{"formula": "Hf3RuZn2", "sg": "P4/mmm", "case": "(110) surface plane, thickness t = 4.6 Å", "xc": "r2SCAN", "average nearest-neighbor distance ⟨d_NN⟩ [Å]": 2.709, "slab thickness d between the centres of the outermost atoms [Å]": 2.375, "shortest nearest-neighbor distance [Å]": 2.623}
{"formula": "La3Al3Ga2SnO14", "sg": "P321", "xc": "HSE06", "E_f [eV/atom]": -2.93}
{"formula": "SiO2", "sg": "P212121", "case": "point defect Pt_Si (site 1 of 2), 12.5% Pt-doped", "xc": "r2SCAN", "⟨d⟩ from the doped site to its 4 NNs [Å]": 1.893, "relative change in volume per atom [%]": 1.041}
{"formula": "Cd5ZnSe6", "sg": "P1", "case": "neutral Se vacancy (site 5 of 6), 24-atom cell, from the pure elements", "xc": "rSCAN", "remark": "doubtful: it includes the strain energy of another functional's geometry", "E_f [eV]": 2.92}
{"formula": "CsTlF2", "sg": "C2/m", "case": "(001) surface, 10.8 Å film", "xc": "r2SCAN", "surface formation energy [J/m^2]": 0.21}
{"formula": "Y2PtSi3", "sg": "P6/mmm", "xc": "PBEsol", "DOS near E_F (about ±0.4 eV) [states/eV per atom]": 0.341}
{"formula": "D022 TiAl3", "case": "point defect Mn_Ti, 1 of 9 replaced", "xc": "PBEsol", "a [Å]": 3.809, "cell parameter along the c axis [Å]": 8.480, "⟨d⟩ from the doped site to its 12 NNs [Å]": 2.774, "relative change in volume per atom [%]": -1.213}
{"formula": "ScNbO4", "sg": "C2/m", "case": "(110) surface, 11.1 Å film", "xc": "MACE-MPA-0 (machine-learned potential)", "surface formation energy [J/m^2]": 0.66}
{"formula": "Zr2CS MAX phase", "xc": "r2SCAN", "E_f [eV/atom]": -1.59}
{"formula": "In5NP4", "sg": "Cm", "case": "neutral point defect V_In (site 2 of 5), periodic cell with 30 atoms", "xc": "LDA", "remark": "doubtful: the moment doesn't fit the electron count, so bands are partly filled on this k-mesh", "M_tot per cell [μB]": 0.775, "largest single-site spin moment (m_max) [μB]": 0.169}
{"formula": "Li4HgP2", "sg": "R-3m", "case": "Mn substituting for Li (6-fold site), 1 in 16", "xc": "HSE03", "remark": "doubtful: the moment doesn't fit the electron count, so bands are partly filled on this k-mesh", "theoretical energy gap between occupied and unoccupied states [eV]": 0.000, "M_tot per cell [μB]": 4.25, "largest single-site spin moment (m_max) [μB]": 4.258}
{"formula": "Y2Sb", "sg": "P4/nmm", "case": "(100) surface plane, thickness t = 8.8 Å", "xc": "r2SCAN+SOC", "DOS near E_F (about ±0.2 eV) [states/eV per atom]": 1.105}
{"formula": "CaZrAsPO8", "sg": "Cm", "xc": "r2SCAN", "m_e* [m0]": 1.23}
{"formula": "Hf6PtSn", "sg": "Pm-3", "case": "Ir substituting for Pt, 1 in 4", "xc": "HSE06", "ΔE_sub [eV]": 0.52}
{"formula": "Be2Cd2Zn3S7", "sg": "Cm", "case": "Cu substituting for Cd (site 2 of 2), 1 in 6", "xc": "r2SCAN", "ΔE_sub [eV]": 1.47}
{"formula": "pyrite-type GeN2", "sg": "Pa-3", "case": "point defect F_N, 1 of 16 replaced", "xc": "HSE06", "theoretical largest gap near E_F [eV]": 3.473, "theoretical energy gap between occupied and unoccupied states [eV]": 3.473}
{"formula": "Fe2Pt3", "sg": "Fdd2", "case": "(100) surface, 9.2 Å film", "xc": "HSEsol", "magnetic moment [μB/atom]": 1.61}
{"formula": "BaSrPtSi", "sg": "R3m", "xc": "SOGGA", "DOS near E_F (about ±0.2 eV) [states/eV per atom]": 0.823, "Fermi-surface average of v_F [10⁵ m/s]": 2.642}
{"formula": "ScZrPd4Ga2", "sg": "P-6m2", "case": "point defect Pt_Pd (next to 3 Ga, 4 Pd, 3 Sc and 1 Zr), 1 of 16 replaced", "xc": "mBEEF", "remark": "doubtful: it includes the strain energy of another functional's geometry", "ΔE_sub [eV]": -0.47}
{"formula": "BaZnIn", "sg": "C2/m", "xc": "PBEsol", "a [Å]": 11.40, "cell parameter along the b axis [Å]": 4.990, "cell parameter along the c axis [Å]": 7.978, "density [g/cm3]": 6.358, "average nearest-neighbor distance ⟨d_NN⟩ [Å]": 2.967, "lattice parameter β (conventional cell) [degrees]": 133.1}
{"formula": "NbW", "sg": "Fd-3m", "case": "(111) surface plane, thickness t = 11.1 Å", "xc": "PBEsol", "electron work function [eV]": 3.60}
{"formula": "LaAuGa2Al4", "sg": "P4/mmm", "xc": "LDA", "DOS near E_F (about ±0.4 eV) [states/eV per atom]": 0.264}
{"formula": "TiNbC", "sg": "R3m", "case": "(11-20) surface plane, thickness t = 6.2 Å", "xc": "PBEsol", "electron work function [eV]": 3.35}
{"formula": "ScCoBN", "sg": "P4/nmm", "case": "point defect Bi_Sc, 1 of 8 replaced", "xc": "PBEsol", "ΔE_sub [eV]": 6.52}